Calculated properties

With hybrid DFT (HSE06), we obtain for ZnGeTeO6 (space group P312) a calculated Eg^dir of 4.24 eV, a mass density of 6.16 g/cm3 and a formation energy ΔEcp relative to the most competing phases of -1 meV/atom.
Experimentally, FeAsO4 (monoclinic, P21/c) has a density of 4.32 g/cm³ (single crystal, specific gravity). With hybrid DFT (HSE06), we obtain for iron(III) arsenate (FeAsO4) (space group P3121) a calculated Eg^dir of 4.51 eV, a mass density of 3.46 g/cm3 and a formation energy ΔEcp relative to the most competing phases of 5 meV/atom.
With hybrid DFT (HSE06), we obtain for CdIn3GeN5 (space group P2221) a calculated Eg^dir of 0.88 eV and a calculated SOC-corrected band gap of 0.87 eV.
Calculations on BeGeSb2 (space group I-42d) with hybrid DFT (HSE06) yield a calculated Eg^dir of 0.93 eV and a calculated SOC-corrected band gap of 0.31 eV.